PBEsol+D3(BJ) predicts that Br substituting for S in orthorhombic SiS2 [Ibam] (1 in 32) has a total magnetization of the cell of 1 μB and a maximum atom-resolved spin moment of 0.136 μB.

r²SCAN predicts that a neutral Cl vacancy (site 1 of 2) in Na2PbCdCl6 [R3] (30-atom cell) has a total magnetization of the cell of 1 μB and a maximum atom-resolved spin moment of 0.299 μB.